First-principles data

* Sr₂HfSnO₆ (space group P2₁/c, no. 14), mobile electrons: HSE06 with spin–orbit coupling Seebeck coefficient S at T = 900 K and doping concentration 1e+18 cm⁻³ -544 μV K⁻¹, Seebeck coefficient S at T = 900 K and doping concentration 1e+19 cm⁻³ -349 μV K⁻¹, Seebeck coefficient S at T = 900 K and doping concentration 1e+20 cm⁻³ -183 μV K⁻¹, Seebeck coefficient S at T = 900 K and doping concentration 1e+21 cm⁻³ -93 μV K⁻¹
* Cd(N₂H₅)₂(SO₄)₂ (space group P1̄, no. 2), p-type transport: HSE06 with spin–orbit coupling Seebeck coefficient S at T = 900 K and doping concentration 1e+18 cm⁻³ 787 μV K⁻¹, Seebeck coefficient S at T = 900 K and doping concentration 1e+19 cm⁻³ 588 μV K⁻¹, Seebeck coefficient S at T = 900 K and doping concentration 1e+20 cm⁻³ 390 μV K⁻¹, Seebeck coefficient S at T = 900 K and doping concentration 1e+21 cm⁻³ 194 μV K⁻¹
* BaSbO(BO₃) (space group Pnma, no. 62), mobile electrons: r2SCAN with spin–orbit coupling Seebeck coefficient S at T = 900 K and doping concentration 1e+18 cm⁻³ -717 μV K⁻¹, Seebeck coefficient S at T = 900 K and doping concentration 1e+19 cm⁻³ -519 μV K⁻¹, Seebeck coefficient S at T = 900 K and doping concentration 1e+20 cm⁻³ -324 μV K⁻¹, Seebeck coefficient S at T = 900 K and doping concentration 1e+21 cm⁻³ -150 μV K⁻¹
* H-LaBO3 (space group P21/m), electrons: HSE06 with spin–orbit coupling Seebeck coefficient S at T = 900 K and doping concentration 1e+18 cm⁻³ -743 μV K⁻¹, Seebeck coefficient S at T = 900 K and doping concentration 1e+19 cm⁻³ -545 μV K⁻¹, Seebeck coefficient S at T = 900 K and doping concentration 1e+20 cm⁻³ -347 μV K⁻¹, Seebeck coefficient S at T = 900 K and doping concentration 1e+21 cm⁻³ -154 μV K⁻¹
* AgCuCdSiS₄ (space group I4̄, no. 82), p-type transport: HSE06 with spin–orbit coupling Seebeck coefficient S at T = 900 K and doping concentration 1e+18 cm⁻³ 800 μV K⁻¹, Seebeck coefficient S at T = 900 K and doping concentration 1e+19 cm⁻³ 602 μV K⁻¹, Seebeck coefficient S at T = 900 K and doping concentration 1e+20 cm⁻³ 404 μV K⁻¹, Seebeck coefficient S at T = 900 K and doping concentration 1e+21 cm⁻³ 214 μV K⁻¹
* Bi₂OS₂ (space group Cmc2₁, no. 36), mobile electrons: HSE06 with spin–orbit coupling Seebeck coefficient S at T = 900 K and doping concentration 1e+18 cm⁻³ -540 μV K⁻¹, Seebeck coefficient S at T = 900 K and doping concentration 1e+19 cm⁻³ -345 μV K⁻¹, Seebeck coefficient S at T = 900 K and doping concentration 1e+20 cm⁻³ -178 μV K⁻¹, Seebeck coefficient S at T = 900 K and doping concentration 1e+21 cm⁻³ -102 μV K⁻¹
* SrCaAgBi (space group F4̄3m, no. 216), mobile electrons: r2SCAN with spin–orbit coupling (remark: The undoped crystal's own electrons and holes change the coefficient by 10 μV/K or more up to 10¹⁹ per cm³ at 300 K, up to 10²⁰ at 600 K and up to 10²⁰ at 900 K, and the second set's often at heavier doping and lower temperature too. Those values hang on the gap, and on giving electrons and holes the same relaxation time. r2SCAN usually makes a gap too narrow. HSE06 gives these bands a gap of 0.05 eV) Seebeck coefficient S at T = 900 K and doping concentration 1e+18 cm⁻³ -30 μV K⁻¹, Seebeck coefficient S at T = 900 K and doping concentration 1e+19 cm⁻³ -38 μV K⁻¹, Seebeck coefficient S at T = 900 K and doping concentration 1e+20 cm⁻³ -102 μV K⁻¹, Seebeck coefficient S at T = 900 K and doping concentration 1e+21 cm⁻³ -138 μV K⁻¹
* ZrSe₃ (space group Cmcm, no. 63), mobile electrons: HSE06 with spin–orbit coupling Seebeck coefficient S at T = 900 K and doping concentration 1e+18 cm⁻³ -532 μV K⁻¹, Seebeck coefficient S at T = 900 K and doping concentration 1e+19 cm⁻³ -475 μV K⁻¹, Seebeck coefficient S at T = 900 K and doping concentration 1e+20 cm⁻³ -282 μV K⁻¹, Seebeck coefficient S at T = 900 K and doping concentration 1e+21 cm⁻³ -120 μV K⁻¹
* LaMgCuP₂ (space group P3m1, no. 156), mobile electrons: r2SCAN with spin–orbit coupling (remark: The undoped crystal's own electrons and holes change the coefficient by 10 μV/K or more up to 10¹⁸ per cm³ at 600 K and up to 10¹⁹ at 900 K, and the second set's often at heavier doping and lower temperature too. Those values hang on the gap, and on giving electrons and holes the same relaxation time. r2SCAN usually makes a gap too narrow. HSE06 gives these bands a gap of 1.03 eV) Seebeck coefficient S at T = 900 K and doping concentration 1e+18 cm⁻³ -125 μV K⁻¹, Seebeck coefficient S at T = 900 K and doping concentration 1e+19 cm⁻³ -454 μV K⁻¹, Seebeck coefficient S at T = 900 K and doping concentration 1e+20 cm⁻³ -324 μV K⁻¹, Seebeck coefficient S at T = 900 K and doping concentration 1e+21 cm⁻³ -152 μV K⁻¹
* CsBrO3 (space group R3m), holes: r2SCAN with spin–orbit coupling Seebeck coefficient S at T = 900 K and doping concentration 1e+18 cm⁻³ 819 μV K⁻¹, Seebeck coefficient S at T = 900 K and doping concentration 1e+19 cm⁻³ 621 μV K⁻¹, Seebeck coefficient S at T = 900 K and doping concentration 1e+20 cm⁻³ 424 μV K⁻¹, Seebeck coefficient S at T = 900 K and doping concentration 1e+21 cm⁻³ 234 μV K⁻¹
* BiGaTeO6 (space group P312), electrons: r2SCAN with spin–orbit coupling Seebeck coefficient S at T = 900 K and doping concentration 1e+18 cm⁻³ -633 μV K⁻¹, Seebeck coefficient S at T = 900 K and doping concentration 1e+19 cm⁻³ -436 μV K⁻¹, Seebeck coefficient S at T = 900 K and doping concentration 1e+20 cm⁻³ -247 μV K⁻¹, Seebeck coefficient S at T = 900 K and doping concentration 1e+21 cm⁻³ -97 μV K⁻¹
* Tl₃SbS₃ (space group R3m, no. 160), mobile electrons: r2SCAN with spin–orbit coupling Seebeck coefficient S at T = 900 K and doping concentration 1e+18 cm⁻³ -642 μV K⁻¹, Seebeck coefficient S at T = 900 K and doping concentration 1e+19 cm⁻³ -447 μV K⁻¹, Seebeck coefficient S at T = 900 K and doping concentration 1e+20 cm⁻³ -256 μV K⁻¹, Seebeck coefficient S at T = 900 K and doping concentration 1e+21 cm⁻³ -100 μV K⁻¹
* PbO (space group Pnma, no. 62), p-type transport: r2SCAN with spin–orbit coupling Seebeck coefficient S at T = 900 K and doping concentration 1e+18 cm⁻³ 764 μV K⁻¹, Seebeck coefficient S at T = 900 K and doping concentration 1e+19 cm⁻³ 566 μV K⁻¹, Seebeck coefficient S at T = 900 K and doping concentration 1e+20 cm⁻³ 371 μV K⁻¹, Seebeck coefficient S at T = 900 K and doping concentration 1e+21 cm⁻³ 198 μV K⁻¹
* In₂(CN₂)₃ (space group R3̄c, no. 167), p-type transport: r2SCAN with spin–orbit coupling Seebeck coefficient S at T = 900 K and doping concentration 1e+18 cm⁻³ 815 μV K⁻¹, Seebeck coefficient S at T = 900 K and doping concentration 1e+19 cm⁻³ 617 μV K⁻¹, Seebeck coefficient S at T = 900 K and doping concentration 1e+20 cm⁻³ 418 μV K⁻¹, Seebeck coefficient S at T = 900 K and doping concentration 1e+21 cm⁻³ 220 μV K⁻¹
* inverse spinel MgIn₂O₄ (space group Imma, no. 74), p-type transport: HSE06 with spin–orbit coupling Seebeck coefficient S at T = 900 K and doping concentration 1e+18 cm⁻³ 885 μV K⁻¹, Seebeck coefficient S at T = 900 K and doping concentration 1e+19 cm⁻³ 687 μV K⁻¹, Seebeck coefficient S at T = 900 K and doping concentration 1e+20 cm⁻³ 488 μV K⁻¹, Seebeck coefficient S at T = 900 K and doping concentration 1e+21 cm⁻³ 291 μV K⁻¹
* Si₂Te₃S (space group Cm, no. 8), p-type transport: r2SCAN with spin–orbit coupling (remark: The undoped crystal's own electrons and holes change the coefficient by 10 μV/K or more up to 10¹⁹ per cm³ at 900 K, and the second set's often at heavier doping and lower temperature too. Those values hang on the gap, and on giving electrons and holes the same relaxation time. r2SCAN usually makes a gap too narrow. HSE06 gives these bands a gap of 1.38 eV) Seebeck coefficient S at T = 900 K and doping concentration 1e+18 cm⁻³ 166 μV K⁻¹, Seebeck coefficient S at T = 900 K and doping concentration 1e+19 cm⁻³ 529 μV K⁻¹, Seebeck coefficient S at T = 900 K and doping concentration 1e+20 cm⁻³ 345 μV K⁻¹, Seebeck coefficient S at T = 900 K and doping concentration 1e+21 cm⁻³ 150 μV K⁻¹